Computed values

- amorphous InGaZnO4, O atom (bonded to 2 In, 1 Ga and 1 Zn at 1.91 to 2.25 Å), quenched structure 2, no defects: HSE06 on r2SCAN geometries (remark: such values missed their lab check; a learned potential made the glass) ¹⁷O C_Q -2.64 MHz